Calculated properties

r²SCAN gives Pt2Te3 (#166) a near-Fermi-level density of states (DOS, window half-width ≈ 0.4 eV) of 0.292 states/eV per atom.
TM predicts that Ta4GaC3 (#194) has a near-Fermi-level density of states (DOS, window half-width ≈ 0.4 eV) of 0.299 states/eV per atom.
r2SCAN-L gives La8GeSe4S3 (R-3m) a near-Fermi-level density of states (DOS, window half-width ≈ 0.4 eV) of 0.513 states/eV per atom.
PBEsol predicts that In5S7 (#12) has a near-Fermi-level density of states (DOS, window half-width ≈ 0.4 eV) of 0.164 states/eV per atom, a modulus of rigidity (Hill average) of 19.30 GPa, an aggregate Young's modulus Y (VRH) of 49.83 GPa, a VRH Poisson's ratio of 0.291, an aggregate compressional wave velocity V_P of 3.617 km s⁻¹ and a v_t (polycrystal) of 1.963 km s⁻¹.